Within hybrid DFT (HSE06), N on Se's site beside N on Se's site across the layer in free-standing monolayer 2H-MoSe2 (remark: such sites, shapes and spins missed their lab check) is found to have a total spin moment, charge state 0 of 0.0 Bohr magnetons, a total spin moment, charge state -1 of 1 Bohr magnetons and a total spin moment, charge state -2 of 0.0 Bohr magnetons.
Within hybrid DFT (HSE06), substitutional N on the O site near the interface of Al2O3 on GaN(0001) (1.8 Å inside the a-Al2O3 layer, measured from interface 2 with the N-face (000-1) of GaN, site bonded to 3 Al atoms) (remark: one site in one model) is found to have a net spin magnetic moment in charge state +2 of 1 Bohr magnetons, a N–O bond length, the shortest bond of the N atom, in charge state +2 of 1.361 Å, an intrinsic atomic orbital charge, N atom, q = +2 of -0.32 e and a largest atomic Hirshfeld spin population, on N, charge state +2 of 0.63 Bohr magnetons.
interstitial H near the orthorhombic Hf0.5Zr0.5O2(100)/amorphous Al2O3 interface (0.1 Å from interface 1 in a-Al2O3, bonded to 1 O for q = +1 and to 2 Al for q = -1) was studied in hybrid DFT (HSE06) (remark: one site in one model; its depth differs with its charge), where its net spin magnetic moment in charge state -1 equals 0.00 Bohr magnetons, its H–Al bond length, the shortest bond of the H atom, in charge state -1 equals 1.581 Å and its intrinsic atomic orbital charge, H atom, q = -1 equals -0.29 e.
Within hybrid DFT (HSE06), V_Ga near the interface of Si3N4 on the polar faces of Al0.25Ga0.75N (site 5.8 Å inside Al0.25Ga0.75N from interface 1, where the metal face (0001) of Al0.25Ga0.75N meets Si3N4, with 4 N nearest neighbours) (remark: one site in one model; a broken-symmetry spin state) is found to have a net spin magnetic moment in charge state +1 of 0.00 Bohr magnetons, a d_min(N–N) across the vacancy, q = +1 of 3.53 Å and a largest atomic Hirshfeld spin population, on N, charge state +1 of -0.75 Bohr magnetons.
N on O's site near the interface of SiO2 on the polar faces of GaN (2.0 Å into the amorphous SiO2 from interface 2, the N face, (000-1), of GaN against SiO2, at a site bonded to 1 Ga + 1 Si) was studied in hybrid DFT (HSE06) (remark: one site in one model), where its net spin magnetic moment in charge state -1 equals 0.00 Bohr magnetons, its N–Si bond length, the shortest bond of the N atom, in charge state -1 equals 1.664 Å and its intrinsic atomic orbital charge, N atom, q = -1 equals -1.07 e.
a regular Ge-Ge bond with an added H atom near the GeO2/Ge(001) interface (at a depth of 1.1 Å in the Ge from interface 1) was studied in hybrid DFT (HSE06) (remark: one site in one model; the passivant doesn't stay bonded at the defect; the defect moves or rebonds away from this site), where its net spin magnetic moment in charge state -1 equals 0.00 Bohr magnetons, its H–O bond length, the shortest bond of the H atom, in charge state -1 equals 0.970 Å and its intrinsic atomic orbital charge, H atom, q = -1 equals 0.37 e.
interstitial H near the a-HfO2/a-SiO2 interface (0.1 Å from interface 1 in a-HfO2, bonded to 1 O for q = +1 and to 1 Si for q = -1) was studied in hybrid DFT (HSE06) (remark: one site in one model), where its net spin magnetic moment in charge state -1 equals 0.00 Bohr magnetons, its H–Si bond length, the shortest bond of the H atom, in charge state -1 equals 1.458 Å and its intrinsic atomic orbital charge, H atom, q = -1 equals -0.17 e.
Within hybrid DFT (HSE06), an As vacancy near the interface of pseudomorphic In0.5Ga0.5As on InP(001) (9.6 Å into the In0.5Ga0.5As from interface 2, at a site bonded to 2 Ga + 2 In) (remark: one site in one model) is found to have a net spin magnetic moment in charge state +2 of 1 Bohr magnetons, a d_min(In–In) across the vacancy, q = +2 of 3.89 Å and a largest atomic Hirshfeld spin population, on In, charge state +2 of 0.24 Bohr magnetons.
Within hybrid DFT (HSE06), O on N's site with added H near the interface of pseudomorphic Al0.25Ga0.75N on GaN(0001) (3.4 Å into the Al0.25Ga0.75N from interface 1, the Ga face, (0001), of GaN against Al0.25Ga0.75N) (remark: one site in one model) is found to have a net spin magnetic moment in charge state +1 of 1 Bohr magnetons and a largest atomic Hirshfeld spin population, on Ga, charge state +1 of 0.24 Bohr magnetons.
one O2 molecule on free-standing monolayer h-BN with a triangular nine-atom hole (six B and three N) whose 9 rim atoms each carry one H (in its physisorption well) was studied in rev-vdW-DF2 on r²SCAN+rVV10 geometries, where its total spin moment Ms equals 2 Bohr magnetons.
B on Si's site with added H near the interface of Si4O5N2 on Si(001) (3.5 Å into the Si from interface 1) was studied in hybrid DFT (HSE06) (remark: one site in one model), where its net spin magnetic moment in charge state 0 equals 0.00 Bohr magnetons.
indium substituting for silicon near the interface of amorphous SiO2 on amorphous InGaZnO4, model 2 (d = 3.0 Å from interface 1 into a-SiO2, local coordination 4 × O) was studied in hybrid DFT (HSE06) (remark: one site in one model), where its net spin magnetic moment in charge state +1 equals 0.00 Bohr magnetons, its In–O bond length, the shortest bond of the In atom, in charge state +1 equals 1.956 Å and its intrinsic atomic orbital charge, In atom, q = +1 equals 1.41 e.
Within r²SCAN+rVV10, Cl/graphene (one Cl atom, pristine free-standing sheet) (where the atom lands) (remark: the spin state depends on the k-mesh) is found to have a total spin moment Ms of 0.75 Bohr magnetons.